DFT results

With LDA, we obtain for a (100) slab of orthorhombic Sc$_2$MnRh$_3$ intermetallic (space group Cmmm) (6.5-Å-thick slab) a magnetization M of 0.72 μB/atom.